Computed values

Compound; Symmetry; Theory; Largest local d moment surviving at long times in the paramagnet [Bohr magnetons]; max. d-shell μ_inst [Bohr magnetons]
TaCo2Ga; Fm-3m; PBEsol+DMFT; 0.469; 1.451